Computed values

| crystal | system | functional | remark | result |
|---|---|---|---|---|
| gaseous WHCl3 | - | ωB97M-V//PBE0-D3(BJ) | - | spin multiplicity 2S+1 of the electronic ground state 3 |
| gaseous AuF2⁺ | cation of: gold difluoride | ωB97M-V//ωB97X-D3(BJ) | - | lowest-energy spin multiplicity 3 |
| gaseous PtMe3(OH)⁻ | in loosely held pieces, anion of: hydroxotrimethylplatinum | ωB97M-V//ωB97X-D3(BJ) | - | lowest-energy spin multiplicity 2 |
| gaseous MnF4⁻ | anion of: manganese tetrafluoride | ωB97M-V//ωB97X-D3(BJ) | - | lowest-energy spin multiplicity 5 |
| gaseous MoCl4(NEtMe)⁻ | anion of: tetrachloro(ethylmethylamido)molybdenum | ωB97M-V//ωB97X-D3(BJ) | - | lowest-energy spin multiplicity 3 |
| gaseous FeH(CO)⁻ | anion of: carbonylhydridoiron | ωB97M-V//ωB97X-D3(BJ) | spin-contaminated | lowest-energy spin multiplicity 3 |
| gaseous SiCl(OMe) | name: chloro(methoxo)silicon | ωB97M-V//ωB97X-D3(BJ) | - | lowest-energy spin multiplicity 1 |
| gaseous Ru(cyclo[CH2CHCHCHCHCH])(cymene) | cymene: p-cymene | ωB97M-V//ωB97X-D3(BJ) | - | 2S+1 (ground state) 2 |
| gaseous Si(OEt)⁻ | anion of: ethoxosilicon | ωB97M-V//ωB97X-D3(BJ) | - | lowest-energy spin multiplicity 3 |
| gaseous SnCl(NMe2)2⁺ | cation of: chlorobis(dimethylamido)tin | ωB97M-V//ωB97X-D3(BJ) | a ground state's spin is unsure | lowest-energy spin multiplicity 1 |
| gaseous ZrHCl⁻ | anion of: chlorohydridozirconium | ωB97M-V//ωB97X-D3(BJ) | - | lowest-energy spin multiplicity 2 |
| gaseous TeO2Cl⁺ | rearranged, cation of: chlorodioxotellurium | ωB97M-V//ωB97X-D3(BJ) | - | lowest-energy spin multiplicity 1 |
| gaseous MoCp2(NH2)2⁻ | anion of: diamidobis(cyclopentadienyl)molybdenum | ωB97M-V//ωB97X-D3(BJ) | a ground state's spin is unsure | lowest-energy spin multiplicity 2 |
| gaseous ZnPh⁺ | cation of: phenylzinc | ωB97M-V//ωB97X-D3(BJ) | - | lowest-energy spin multiplicity 1 |
| gaseous Ta(SH)3 | name: tris(sulfanyl)tantalum | ωB97M-V//ωB97X-D3(BJ) | a ground state's spin is unsure; the neutral has a lower form | lowest-energy spin multiplicity 1 |
| gaseous NBr2⁺ | cation of: nitrogen dibromide | ωB97M-V//ωB97X-D3(BJ) | - | lowest-energy spin multiplicity 1 |
| gaseous Mn(EtCp)2 | name: bis(ethylcyclopentadienyl)manganese | ωB97M-V//ωB97X-D3(BJ) | a ground state's spin is unsure | lowest-energy spin multiplicity 2 |
| gaseous Hf(NH2)2(NMe2)⁺ | cation of: diamido(dimethylamido)hafnium | ωB97M-V//ωB97X-D3(BJ) | - | lowest-energy spin multiplicity 1 |
| gaseous Ru(OH)3⁻ | anion of: trihydroxoruthenium | ωB97M-V//ωB97X-D3(BJ) | a ground state's spin is unsure | lowest-energy spin multiplicity 1 |
| gaseous Co(CH3O)(CO)3 | - | ωB97M-V//ωB97X-D3(BJ) | - | 2S+1 (ground state) 3 |
| gaseous SnMe(NH2)2⁺ | cation of: diamido(methyl)tin | ωB97M-V//ωB97X-D3(BJ) | - | lowest-energy spin multiplicity 1 |
| gaseous YBr | - | ωB97M-V//PBE0-D3(BJ) | - | spin multiplicity 2S+1 of the electronic ground state 1 |
| gaseous WCp(CO)(NO)⁻ | anion of: carbonyl(cyclopentadienyl)(nitrosyl)tungsten | ωB97M-V//ωB97X-D3(BJ) | - | lowest-energy spin multiplicity 2 |
| gaseous MoCl(CO)2⁻ | anion of: dicarbonylchloromolybdenum | ωB97M-V//ωB97X-D3(BJ) | - | lowest-energy spin multiplicity 3 |